{"compound": "(11-20)-oriented AlB2-type TiB2 surface", "system": "9.1 Å thick layer", "method": "DFT (PBEsol)", "D(E) averaged from about 0.2 eV below to about 0.2 eV above EF [states/eV per atom]": 0.458}
{"compound": "(001)-oriented tetragonal WSi2 surface", "system": "3.9 Å thick layer", "method": "AM05", "D(E) averaged from about 0.2 eV below to about 0.2 eV above EF [states/eV per atom]": 1.037}
{"compound": "CoNiAl2", "space_group": "P4/mmm", "method": "DFT (PBEsol)", "D(E) averaged from about 0.2 eV below to about 0.2 eV above EF [states/eV per atom]": 0.515, "⟨vF⟩ [10⁵ m/s]": 4.412, "near-EF spin polarization [%]": 15.23, "maximum atom-resolved spin moment [μ_B]": 0.460}
{"compound": "(110)-oriented α-Fe surface", "system": "9.9 Å thick layer", "method": "RPBE", "D(E) averaged from about 0.2 eV below to about 0.2 eV above EF [states/eV per atom]": 1.148, "near-EF spin polarization [%]": 18.25, "maximum atom-resolved spin moment [μ_B]": 2.519}
{"compound": "NiRhCuAl", "space_group": "Pmm2", "system": "(110) surface, 8.6 Å film", "method": "r2SCAN meta-GGA", "D(E) averaged from about 0.2 eV below to about 0.2 eV above EF [states/eV per atom]": 0.809}
{"compound": "W3Ag", "space_group": "Cmmm", "method": "DFT (PBEsol)", "D(E) averaged from about 0.2 eV below to about 0.2 eV above EF [states/eV per atom]": 0.605, "⟨vF⟩ [10⁵ m/s]": 5.435}
{"compound": "(010)-oriented Mn2PAs surface", "space_group": "Pmc2_1", "system": "5.9 Å thick layer", "method": "AM05", "D(E) averaged from about 0.2 eV below to about 0.2 eV above EF [states/eV per atom]": 0.846, "near-EF spin polarization [%]": 9.27, "maximum atom-resolved spin moment [μ_B]": 2.874}
{"compound": "(100)-oriented pyrite PdSe2 surface", "system": "12.6 Å thick layer", "method": "r2SCAN meta-GGA", "D(E) averaged from about 0.2 eV below to about 0.2 eV above EF [states/eV per atom]": 0.372}
{"compound": "In", "space_group": "Im-3m", "method": "SCAN", "D(E) averaged from about 0.2 eV below to about 0.2 eV above EF [states/eV per atom]": 0.448, "⟨vF⟩ [10⁵ m/s]": 15.70}
{"compound": "(111)-oriented AuGa2 surface", "space_group": "Fm-3m", "system": "7.0 Å thick layer", "method": "r2SCAN meta-GGA", "D(E) averaged from about 0.2 eV below to about 0.2 eV above EF [states/eV per atom]": 0.382}
{"compound": "FeCoNi2", "space_group": "Pmmm", "method": "r2SCAN meta-GGA", "D(E) averaged from about 0.2 eV below to about 0.2 eV above EF [states/eV per atom]": 0.622, "⟨vF⟩ [10⁵ m/s]": 4.111, "near-EF spin polarization [%]": -59.71, "maximum atom-resolved spin moment [μ_B]": 2.933}
{"compound": "VNi2", "system": "(001) surface slab, approx. thickness 8 Å, Pt instead of the outermost Ni", "method": "DFT (PBE)", "D(E) averaged from about 0.2 eV below to about 0.2 eV above EF [states/eV per atom]": 1.075}
{"compound": "NbW2", "space_group": "Cmmm", "method": "RPBE", "D(E) averaged from about 0.2 eV below to about 0.2 eV above EF [states/eV per atom]": 0.451}
{"compound": "GeSi4C", "space_group": "P3m1", "system": "(11-20) surface, 5.4 Å film", "method": "DFT (PBE)", "D(E) averaged from about 0.2 eV below to about 0.2 eV above EF [states/eV per atom]": 0.217}
{"compound": "(11-20)-oriented MgAl7 surface", "space_group": "R-3m", "system": "4.3 Å thick layer", "method": "DFT (PBEsol)", "D(E) averaged from about 0.2 eV below to about 0.2 eV above EF [states/eV per atom]": 0.466}
{"compound": "AlCu", "space_group": "R-3m", "method": "DFT (PBEsol)", "D(E) averaged from about 0.2 eV below to about 0.2 eV above EF [states/eV per atom]": 0.333}
{"compound": "(001)-oriented Ti2Ag surface", "space_group": "I4/mmm", "system": "17.8 Å thick layer", "method": "r2SCAN meta-GGA", "D(E) averaged from about 0.2 eV below to about 0.2 eV above EF [states/eV per atom]": 1.150}
{"compound": "(100)-oriented NiFe surface", "space_group": "C2/m", "system": "8.3 Å thick layer", "method": "DFT (PBE)", "D(E) averaged from about 0.2 eV below to about 0.2 eV above EF [states/eV per atom]": 1.030, "near-EF spin polarization [%]": -67.98, "maximum atom-resolved spin moment [μ_B]": 2.803}
{"compound": "(11-20)-oriented PbSnSb2 surface", "space_group": "R3m", "system": "4.1 Å thick layer", "method": "DFT (PBE)", "remark": "doubtful", "D(E) averaged from about 0.2 eV below to about 0.2 eV above EF [states/eV per atom]": 0.633}
{"compound": "Heusler Co2MnGa", "space_group": "Fm-3m", "system": "(110) surface, 6.0 Å film", "method": "DFT (PBEsol)", "D(E) averaged from about 0.2 eV below to about 0.2 eV above EF [states/eV per atom]": 0.948, "near-EF spin polarization [%]": 4.57, "maximum atom-resolved spin moment [μ_B]": 3.205}
{"compound": "(11-20)-oriented NbW2CN2 surface", "space_group": "P-6m2", "system": "5.8 Å thick layer", "method": "DFT (PBE)", "D(E) averaged from about 0.2 eV below to about 0.2 eV above EF [states/eV per atom]": 0.488}
{"compound": "CoB", "space_group": "Pnma", "system": "(100) surface, 10.3 Å film", "method": "DFT (PBE)", "remark": "doubtful", "D(E) averaged from about 0.2 eV below to about 0.2 eV above EF [states/eV per atom]": 0.607}
{"compound": "TiS2", "space_group": "P-3m1", "system": "nanosheet, N = 3 layers", "method": "r2SCAN meta-GGA", "remark": "doubtful", "D(E) averaged from about 0.2 eV below to about 0.2 eV above EF [states/eV per atom]": 0.080}
{"compound": "(010)-oriented ScVB2 surface", "space_group": "P2_1/m", "system": "4.6 Å thick layer", "method": "DFT (PBE)", "D(E) averaged from about 0.2 eV below to about 0.2 eV above EF [states/eV per atom]": 0.614}
{"compound": "WGeSi", "space_group": "C2/m", "method": "DFT (PBE)", "D(E) averaged from about 0.2 eV below to about 0.2 eV above EF [states/eV per atom]": 0.163}
{"compound": "(001)-oriented MoFeP surface", "space_group": "Pnma", "system": "13.3 Å thick layer", "method": "DFT (PBEsol)", "remark": "doubtful", "D(E) averaged from about 0.2 eV below to about 0.2 eV above EF [states/eV per atom]": 1.015}
{"compound": "(11-20)-oriented HfZrCN surface", "space_group": "R3m", "system": "6.5 Å thick layer", "method": "r2SCAN meta-GGA", "remark": "doubtful", "D(E) averaged from about 0.2 eV below to about 0.2 eV above EF [states/eV per atom]": 0.468}
{"compound": "(110)-oriented NaBi surface", "space_group": "P4/mmm", "system": "4.9 Å thick layer", "method": "DFT (PBEsol)", "D(E) averaged from about 0.2 eV below to about 0.2 eV above EF [states/eV per atom]": 0.339}
{"compound": "(100)-oriented WMo surface", "space_group": "Cmmm", "system": "9.5 Å thick layer", "method": "vdW-DF-cx", "D(E) averaged from about 0.2 eV below to about 0.2 eV above EF [states/eV per atom]": 1.002}
{"compound": "(001)-oriented B1 HfN surface", "system": "9.0 Å thick layer", "method": "r2SCAN meta-GGA", "D(E) averaged from about 0.2 eV below to about 0.2 eV above EF [states/eV per atom]": 0.460}
{"compound": "(11-20)-oriented HfNbW2C3 surface", "space_group": "R3m", "system": "6.3 Å thick layer", "method": "DFT (PBE)", "D(E) averaged from about 0.2 eV below to about 0.2 eV above EF [states/eV per atom]": 0.536}
{"compound": "(110)-oriented TiAl surface", "space_group": "Pmmm", "system": "7.1 Å thick layer", "method": "DFT (PBEsol)", "D(E) averaged from about 0.2 eV below to about 0.2 eV above EF [states/eV per atom]": 1.110}